Calculated properties

When LuSb2O4Cl (space group P4/mmm, #123) is calculated with r²SCAN, the formation energy from the elements is -2.24 eV/atom.

When WBaSe4 (space group I41/amd, #141) (ε_biax = +2% in the (001) plane, all other strains zero) is calculated with PBEsol (remark: doubtful), the static k value is 11.3.

We ran r²SCAN on ordered LiMg0.5Hg0.5F3 (space group R3, #146) and found that its lowest zone-centre optic mode frequency (negative when imaginary) is 99.43 1/cm, its average high-frequency dielectric constant is 2.395, its static refractive index n(0) averaged over directions is 1.548 and its signed birefringence (n_ε − n_ω) is -0.017.

We ran r²SCAN on ZnAg2GeS4 (space group Pc, #7) (remark: without LO-TO splitting) and found that its highest-frequency Γ mode without LO–TO splitting is 386 1/cm.